{"compound": "Th2Rh2In", "space_group": "No. 127", "method": "r2SCAN", "energy above the convex hull of competing phases [meV/atom]": -14}
{"compound": "Ba2RhPt2", "space_group": "Cmce", "method": "r2SCAN", "remark": "the magnetic order is undecided", "largest atom-resolved magnetic moment [μB]": 0.28, "magnetisation μ0M [T]": 0.04, "absolute DOS spin polarization at EF [%]": 43, "energy by which FM order is favored over the best competing order [meV per magnetic atom]": -0.7}